| Crystal | Symmetry | Case | Method | Remark | Result |
|---|---|---|---|---|---|
| an extra Ga atom in amorphous silicon oxycarbide with 9% C and no H | - | charge +3, mean over cells' lowest sites | DFT (r2SCAN) | the glass is a bond-switching model | Bader partial charge of gallium 1.46 e; N↑ − N↓ 0 Bohr magnetons |
| LuRh3B2 | P6/mmm | r2SCAN structure | r²SCAN + Boltzmann transport with a constant relaxation time | this method missed its lab check on Hall coefficients for a constant mean free path; may not be converged; so anisotropic that a polycrystal's value can lie far from the mean | 295 K ordinary Hall coeff. (low field, B along a, − for electrons, + for holes) 1.78 ×10⁻¹⁰ m³/C; low-field ordinary Hall coeff. (295 K, B ∥ c, n-type negative) 0.524 ×10⁻¹⁰ m³/C; ordinary ⟨RH⟩ (295 K, B → 0, orientation average) 1.36 ×10⁻¹⁰ m³/C |
| bare beta-Ga2O3(010) | - | reaction Ga(tfac)3* + 3 H* (on O) → Ga vacancy holding 3 H + Ga(tfac)3(g) (tfac = trifluoroacetylacetonate) at a top Ga atom (originally bonded to 3 O), 1.37 nm² surface cell | HSE06-D3(BJ)//r²SCAN+rVV10 | not checked against measurements; a state may be metastable; crowded by its periodic images; the surface is metastable, as it has a lower form | ΔE_des of the etch product 4.04 eV |
| Sn-doped rutile TiO2 (1 Sn replacing Ti in 8 formula units) | - | (001) film at +2% biaxial strain, space group P1, the ideal rutile cell's axes a ≤ b, single domain at 0 K and fixed strain | r²SCAN+rVV10 with PBEsol's Born charges and ε∞ | this method missed its lab check; functionals disagree on whether it's polar; the cell is polar, so this may be a frozen ferroelectric's response; undoped rutile TiO2 comes out much too soft | out-of-plane dielectric constant between fields of ±1 MV/cm 163; out-of-plane polarization change ΔP⊥ under a field of 1 MV/cm applied in the stiffer sense 13.43 μC/cm²; capacitive energy density at 1 MV/cm (E ⊥ film plane, stiffer bias direction) 6.36 J/cm³ |
| phosphosilicate glass (PSG) with P:Si = 1:8 (Si32P4O74 model) | - | one N2 molecule, bottleneck geometry for a single cell: centre to nearest atom of the empty glass 2.15 Å, ring composition 9 Si, 1 P and 10 O, shortest guest–glass separation N···O 2.56 Å | transition-state theory on r²SCAN+rVV10 | not checked against measurements; the glass is a bond-switching model; uncertain by an order of magnitude or more; a real film may be far more permeable | log10 of that cell's dilute-gas permeability in mol/(m s Pa) at 25 °C -29.6; log10 of that cell's dilute-gas permeability in mol/(m s Pa) at 200 °C -24.3; log10 of that cell's dilute-gas permeability in mol/(m s Pa) at 400 °C -21.5; log10 of that cell's dilute-gas permeability in mol/(m s Pa) at 900 °C -18.6 |
| 4-formula-unit SrTiO3 perovskite supercell with 1 Hf substituted for Ti | - | (001)-oriented film fully strained on SrRuO3, P4 symmetry, pseudocubic axes a ≤ b | r²SCAN+rVV10 | not checked against measurements; functionals give different space groups; for one orientation of the dopants | unit-cell edge length a 3.910 angstrom; lattice parameter b 3.910 angstrom; c-axis lattice constant 4.001 angstrom; formula unit volume Vfu 61.15 Å^3; average inter-octahedral bond angle at the shared anions 169.9 ° |
| a-In–Ga–Zn–O with cation ratio In:Ga:Zn = 1:3:6 | - | O atom (neighbours Ga at 1.82 Å (which has 4 O), Ga at 1.88 Å (3 O), Zn at 1.94 Å (4 O); 2.79 Å from the defect) at an O vacancy holding one H (charge +1; as H on metal; the missing O was bonded to 2 Ga and 2 Zn; nearest metals Ga at 1.8 Å, Ga at 2.3 Å, Zn at 2.3 Å, Zn at 2.5 Å and Zn at 3.2 Å) | LAK ΔSCF on r²SCAN geometries | not checked against measurements; a learned potential made the glass; without the cell's charged background, about 0.2 eV higher per unit of positive charge | EB(O 1s) − ⟨EB(O 1s, defect-free film)⟩ 0.50 eV |
| c-silicon | - | Co at a substitutional site (Co_Si), -1 charge state, spin-1, near-Cs symmetry | DD-PBE0 on HSE06 geometries | - | total spin-up minus spin-down population of the Co atoms 1.50 electrons; total spin-up minus spin-down population of the Si atoms 0.50 electrons |
| α-aluminum fluoride | - | N in an interstitial position (N_i) | DD-RSH-CAM | a lower state may be missing; the guest may have taken a host atom's site; the host's gap may be too wide; this method missed its lab check | E(-/3-) - E_VBM 12.10 eV; E_CBM - E(-/3-) 3.42 eV |
| adlayer of cymene on Ru(10-15) | - | 1.69 nm² cell, cymene: p-cymene | optB88-vdW//rev-vdW-DF2 | not checked against measurements | integral adsorption energy per adsorbate at 0.6 nm⁻² (negative if bound) -2.74 eV; integral adsorption energy per adsorbate at 1.2 nm⁻² (negative if bound) -2.56 eV; integral adsorption energy per adsorbate at 1.8 nm⁻² (negative if bound) -2.41 eV; integral adsorption energy per adsorbate at 2.4 nm⁻² (negative if bound) -1.86 eV |
| InGaZnO4 (amorphous, low density, 4.75 g/cm³) | - | Zn atom (bonded to 4 O at 1.89 to 2.21 Å), defect-free, melt-quenched sample 1 | DFT (r2SCAN) | such values missed their lab check; a learned potential made the glass; the sign means little, as η is near 1 | ⁶⁷Zn quadrupolar coupling constant C_Q 27.7 MHz; EFG asymmetry parameter η 0.94 |
| *CH3NHCH2C → *CH3NHCHC + *H over Ni(111) | - | - | rev-vdW-DF2 | this method missed its lab check | forward activation barrier from the adsorbed reactant 0.64 eV |